{"compound": "Y2Co5P2", "space_group": "P4/mmm", "system": "+3% biaxial strain in the (001) plane", "method": "HSE06 hybrid DFT", "net spin moment [Bohr magnetons per atom]": 0.7}
{"compound": "Sc5Ag4Al", "space_group": "P4/mmm", "system": "+0.75% biaxial strain in the (100) plane", "method": "HSE06 hybrid DFT", "calculated energy gap [eV]": 0.0}